Computed values

compound; case; method; remark; optimal packing density among 2.56, 3.41 and 5.11 (lowest energy per molecule) [molecules/nm²]
pristine α-Al2O3(0001); ordered monolayer of the sulfonic acid C8H18O3S (R-SO3H → RSO3* + H*, R = octyl, H* on a surface anion); BEEF-vdW on rev-vdW-DF2 geometries; this kind of calculation missed its lab check; 2.56